Computed values

MgY2Zn4 in C2/m by hybrid DFT (HSE06) -> mean atomic volume 20.4 Å^3/atom
V3Mo2 in R-3m by DFT (r2SCAN) -> mean atomic volume 14.1 Å^3/atom
orthorhombic Ni₂PdPt₃Si₆ in Pmm2 by PET-OMat-S (machine-learned potential) -> mean atomic volume 13.8 Å^3/atom
tetragonal Ru₄ScZr₅ in P4/mmm by r2SCAN+rVV10 -> mean atomic volume 18.3 Å^3/atom
trigonal Co₅Pd₃ in P3m1 by DFT (r2SCAN) -> mean atomic volume 12.5 Å^3/atom
trigonal MoNbW₄ in P3m1 by DFT (r2SCAN) -> mean atomic volume 16.1 Å^3/atom
BaScIrO6 in P312 by DFT (r2SCAN) -> mean atomic volume 15.6 Å^3/atom
tetragonal ordered Sr₁.₅Ca₀.₅Zn in P4/mmm by r2SCAN+SOC -> mean atomic volume 35.7 Å^3/atom
tetragonal Cs₂H₂Pd in I4/mmm by hybrid DFT (HSE06) -> mean atomic volume 27.8 Å^3/atom
tetragonal Co₂NiPd in I-4m2 by EAM (force field) -> mean atomic volume 12.2 Å^3/atom
orthorhombic Co₂IrRuZn₁₂ in Fmm2 by hybrid DFT (HSE06) -> mean atomic volume 13.3 Å^3/atom
Au2Ag3In2 in C2/m by PET-MAD-S 1.6 (machine-learned potential) -> mean atomic volume 18.8 Å^3/atom
trigonal CdHg₅Se₆ in P31m by DFT-PBEsol -> mean atomic volume 28.9 Å^3/atom
tetragonal Au₃CaY₂ in P4/mmm by r2SCAN+SOC -> mean atomic volume 23.1 Å^3/atom
MoCu3RuNi3 in Pmm2 by vdW-DF2 -> mean atomic volume 13.4 Å^3/atom
monoclinic HfSe₅TaTeZr in Cm by rVV10 -> mean atomic volume 25.9 Å^3/atom